{"formula": "MeOH adsorbed on hydroxylated α-Al2O3(1-102), with 4.1 terminal OH and 4.1 bridging OH per nm²", "case": "coverage 0.82 per nm², intact", "xc": "r²SCAN+rVV10", "net Bader charge on the adsorbate [e]": -0.05, "vacuum level shift on adsorption [eV]": -0.35}
{"formula": "rhodium silicide (RhSi)", "sg": "Pnma", "case": "additional atom of palladium, kick-out configuration on an Rh site", "xc": "r2SCAN", "Bader charge of Pd [e]": -0.61, "magnetic moment of Pd [μB]": 0, "relaxation volume [Å³]": 21.9, "shortest Pd-Si distance [Å]": 2.34, "shortest Pd-Rh distance [Å]": 2.59}
{"formula": "a-InGaZnO4 (cooling rate 3 K/ps)", "case": "O atom (bonded to 1 In and 2 Ga at 1.83 to 2.13 Å), quenched, defect-free, sample ID 6", "xc": "r²SCAN with semicore states", "remark": "such values missed their lab check; a learned potential made the glass", "quadrupole coupling C_Q of ¹⁷O [MHz]": 4.81}
{"formula": "α-cristobalite SiO2(101) slab with 4.9 single Si–OH groups per square nanometer of surface", "case": "reaction O-H* + ZnMe2 → O-ZnMe* + CH4 (first ligand exchange), computational cell spanning 1.63 nm^2", "xc": "transition-state theory on HSE06-D3(BJ)//r²SCAN+rVV10", "remark": "r2SCAN+rVV10 missed its lab check on barriers", "log10 of the rate of crossing the barrier in s⁻¹ (from the gas at 1 Torr, per free site, 100 °C)": 0.1, "log10 of the rate of crossing the barrier in s⁻¹ (from the gas at 1 Torr, per free site, 200 °C)": 0.3, "log10 of the rate of crossing the barrier in s⁻¹ (from the gas at 1 Torr, per free site, 300 °C)": 0.5, "log10 of the rate of crossing the barrier in s⁻¹ (from the gas at 1 Torr, per free site, 400 °C)": 0.6, "log10 of the rate constant of crossing the barrier in s⁻¹ (from the adsorbed state, 100 °C)": 4.9, "log10 of the rate constant of crossing the barrier in s⁻¹ (from the adsorbed state, 200 °C)": 6.5}